Crystal & Space group & Case & Functional & Remark & Result \\
\hline
Zn$_{8}$S$_{3}$Se$_{3}$Te$_{2}$ & P3m1 & Sb$_\text{Te}$ (site 1 of 2), substitution level 1/6 & GGA-PBEsol & - & substitution energy 1.20 eV \\
Ta$_{2}$NbP (010) surface & Cmcm & 9.6-Å-thick slab & HSE06 & doubtful: it includes the strain energy of another functional's geometry & surface energy 2.81 J/m2 \\